Formula; Symmetry; Theory; Energy of formation [eV/atom]
orthorhombic W2Re4BeB2; Pbcn, no. 60; r²SCAN; -0.28
AuCdSn3; R-3m; GGA-PBEsol; -0.05
orthorhombic TlLuZnTe3; Cmcm, no. 63; r²SCAN+rVV10; -0.93
orthorhombic Zr5Nb3Cd2Al4; Pmm2, no. 25; r²SCAN; -0.31
monoclinic K3LiGeO4; C2, no. 5; r²SCAN; -1.91
hexagonal Hf2TiB6; P63/mmc, no. 194; r²SCAN; -1.06
hexagonal tantalum monophosphide; P-6m2, no. 187; GGA-PBE; -0.96
FeTlAs; P4/nmm; r²SCAN+rVV10; -0.06